Computed values

According to ωB97M-V//r²SCAN+rVV10, the etch step *SH + *SH → *S + H2S(g) (H2S forming from SH and a neighbouring SH; once the site has reacted with 2 HBr) on adsorbate-free zinc-blende ZnS(110) surface (A = 1.22 nm² per surface cell) (remark: not checked against measurements; the initial surface may have a lower form) has an E_rxn to the isolated products of 0.98 eV and a reaction energy with the adsorbed products as the final state of 0.07 eV.
According to r²SCAN+rVV10//rev-vdW-DF2, the reaction ZrCp2Cl2* + Al(C2H5)3* → Al(C2H5)3Cl* + ZrCp2Cl* on Al-terminated D023-ZrAl3(110) (remark: this method puts whole depositions too far uphill) has a ΔrE for separately adsorbed species of 0.10 eV.
At the r²SCAN+rVV10//rev-vdW-DF2 level, the step CH3CH2I* → C2H5* + I* on DMPD-precovered Ru(0001) (1.3 DMPD/nm²) (1.59 nm² cell, dmpd: 2,4-dimethylpentadienyl) (remark: not checked against measurements) shows a ΔrE for separately adsorbed species of -1.74 eV.
At the r²SCAN+rVV10 level, the reaction SiH2CH3* + H* → SiH2* + CH4(g) (elimination from an adsorbed fragment; the group's CH3 leaves with the other site's H) at two bonded surface atoms (Ge-SiH2CH3 and Ge-H) on otherwise H-passivated Ge(110) surface (lateral cell area of 1.36 nm²) (remark: not checked against measurements; other bonds change too) shows an energy of reaction to the separated products of 1.42 eV, a ΔE(ads. products), pre-desorption reaction energy of 1.30 eV and a desorption energy of the volatile product of 0.12 eV.
According to r²SCAN+rVV10, the reaction OH* → O* + H* (ligand's decomposition on a metal; following H2O → OH* + H) on W(110) clean surface (lateral cell area of 1.13 nm²) (remark: not checked against measurements) has an energy of the products relative to the reactants of -1.33 eV.
According to rev-vdW-DF2, the surface reaction CH3CH(CH3)NC(CH2)NC(CH3)CH3* → CH3CH(CH3)NC(CH2)NC(CH2)CH3* + H* over η2-CuAl(001) (Al/Cu termination, b < c < a setting) (remark: not checked against measurements) has a ΔrE for separately adsorbed species of -0.29 eV.
At the RPBE//rev-vdW-DF2 level, SiClCH3* dissociation to SiCH3* + Cl* over Si-terminated HfSi(210) (lattice constants b < c < a) (remark: not checked against measurements) shows a ΔrE for separately adsorbed species of 0.09 eV.
At the r²SCAN+rVV10//rev-vdW-DF2 level, the reaction Al(CH3CH(CH2)CH3)3I* → Al(CH3CH(CH2)CH3)2I* + CH3CH(CH2)CH3* on Al/Cu-terminated θ-CuAl2(101) (remark: this method puts whole depositions too far uphill) shows a ΔrE for separately adsorbed species of -0.76 eV.
At the HSE06-D3(BJ)//r²SCAN+rVV10 level, the reaction SiH3* → SiH2* + H* (further dissociation; following SiH3(NiPr2) → SiH3* + NiPr2*; the grafted Si is bonded to one O of the surface) on clean wurtzite ZnO(10-10) surface (lateral cell area of 1.34 nm²) (remark: not checked against measurements) shows an energy of the products relative to the reactants of -0.53 eV and a ΔE_rxn, product at the best site found of -0.79 eV.
At the rev-vdW-DF2 level, the reaction HfHCpCl* → HfH(Cp)* + Cl* on Hf/N-terminated HfN(100) (remark: this method puts whole depositions too far uphill) shows a ΔrE for separately adsorbed species of 0.54 eV.
At the optB88-vdW//rev-vdW-DF2 level, Si2Cl6(ads) → SiCl2SiCl3(ads) + Cl(ads) on NiSi(010) (Ni/Si termination, b < a < c) (remark: not checked against measurements) shows a ΔrE for separately adsorbed species of -1.34 eV.
At the r²SCAN+rVV10//rev-vdW-DF2 level, the reaction AlCl2* → AlCl* + Cl* on Al/Ru-terminated RuAl(110) (remark: this method puts whole depositions too far uphill; the slab's lower magnetic state isn't used) shows a ΔrE for separately adsorbed species of -0.18 eV.